Calculations on Cs2SrCd2O4 [C2/m] with DFT-r2SCAN yield a calculated band gap E_g of 1.94 eV.